DFT results

Within r2SCAN meta-GGA, TiWMn₂ (Fm3̄m, cubic) is found to have a reflectivity (450 nm) of 60 %, a reflectivity (550 nm) of 64 %, a reflectivity (633 nm) of 65 % and a reflectivity (650 nm) of 64 %.
La₃CuSn₃ (C2/m, monoclinic) was studied in r2SCAN meta-GGA, where its mean Bader atomic volume of lanthanum equals 25.9 Å³, its mean Bader atomic volume of copper equals 19.4 Å³ and its mean Bader atomic volume of tin equals 34.8 Å³.